When CCCH2CH(O)CC adsorbed on W(110) is calculated with rev-vdW-DF2, the closest C(ads)–W(surf) contact is 1.98 Å, the closest O(ads)–W(surf) contact is 2.12 Å, the max. C-C bond length (adsorbate) is 1.53 Å and the length of the C–O bond in the adsorbed state is 1.48 Å.